* monoclinic HfO2 (space group P21/c), complex of niobium on the hafnium site and an oxygen self-interstitial, charge 0, spin 1/2, about C1 symmetry, nucleus: Hf with 7 O at 2.05 to 2.26 Å, 3.12 Å from the atom with the most spin: PBEsol on HSE06 geometries (remark: this charge is never the stable one; the isotropic part lacks core polarization) isotropic ¹⁷⁷Hf hyperfine coupling a -9.14 MHz, axial ¹⁷⁷Hf hyperfine coupling b (A∥ = a + 2b) -0.31 MHz